[HSE] RhLiSe₂ (R3̄m): absorption edge at α = 10 μm⁻¹ = 2.047 eV, reflectance at 589 nm = 43.51 %, 589 nm refractive index = 4.776, optical extinction coefficient at a wavelength of 589 nm = 0.673, 193 nm refractive index = 1.999, optical extinction coefficient at a wavelength of 193 nm = 0.917
[HSE] RbK2CuSe2 (I4/mmm): absorption edge at α = 10 μm⁻¹ = 4.094 eV, reflectance at 589 nm = 9.612 %, 589 nm refractive index = 1.899, optical extinction coefficient at a wavelength of 589 nm = 0.000, 193 nm refractive index = 1.167, optical extinction coefficient at a wavelength of 193 nm = 1.062
[HSE] BiYO₂F₂ (P4̄m2): absorption edge at α = 10 μm⁻¹ = 5.048 eV, reflectance at 589 nm = 12.00 %, 589 nm refractive index = 2.060, optical extinction coefficient at a wavelength of 589 nm = 0.000, 193 nm refractive index = 2.520, optical extinction coefficient at a wavelength of 193 nm = 0.781
[PBE0-1/3] CdMg₅O₆ (P6̄m2): absorption edge at α = 10 μm⁻¹ = 6.079 eV, reflectance at 589 nm = 5.781 %, 589 nm refractive index = 1.633, optical extinction coefficient at a wavelength of 589 nm = 0.000, 193 nm refractive index = 1.794, optical extinction coefficient at a wavelength of 193 nm = 0.205